Crystal	Space group	Functional	Remark	ΔE_f [eV/atom]
TiSnSr₂O₆	Fm3̄m, no. 225	r²SCAN+rVV10	doubtful: it includes the strain energy of another functional's geometry	-3.07
In₂S₂Te	I4/mmm, no. 139	LAK	doubtful: it includes the strain energy of another functional's geometry	-0.14